## WSi [P4/nmm]
vdW-DF3-opt2 results
min. optical phonon freq. at Γ (imag. as negative): 167.0 cm-1

## yttrium(III) selenide [C2/m], +3% (001) biaxial strain, out-of-plane dimension fixed
DFT (PBEsol) results
min. optical phonon freq. at Γ (imag. as negative): 69.51 cm-1